First-principles data

Calculations on C28H24N2O4S4 (P-1, triclinic) (pressurized to 1 GPa) with r2SCAN+D3(BJ) (remark: without LO-TO splitting) yield a highest zone-center phonon of 3237 cm⁻¹.
With HSE06, we obtain for intermetallic LuAu2 (P6/mmm, hexagonal) (under uniaxial strain of +3.6% in the [0001] direction) (remark: without LO-TO splitting) a highest zone-center phonon of 154 cm⁻¹.
With SevenNet-l3i5 (machine-learned potential), we obtain for neodymium manganese iridium arsenide (Nd2MnIr4As3) (P-4m2, tetragonal) (remark: doubtful: it relaxed to a cell whose proportions differ from the given one's by over 8%; without LO-TO splitting) a highest zone-center phonon of 265 cm⁻¹.
Calculations on a 2D sheet of magnesium chloride (MgCl2) (-0.5% equibiaxial in-plane strain) with PET-MAD-S 1.6 (machine-learned potential) (remark: without LO-TO splitting) yield a highest zone-center phonon of 394 cm⁻¹.